DFT results

Q: What does r²SCAN give for In$_{3}$Ge (#139) (remark: doubtful: the cell and its end members may not have kept one structure)?
A: The mixing energy relative to In and Ge in the I4/mmm structure is 14.98 meV atom⁻¹.